Simulation summary

PET-OMat-S (machine-learned potential) predicts that the (110) surface of Ru3Ni (Pmmm) (4.3 Å film) has a surface energy per unit area of 2.1 J m-2.
r2SCAN predicts that the (010) surface of PdNiGe2 (Pmc2_1) (12.0 Å film) has a surface energy per unit area of 1.6 J m-2.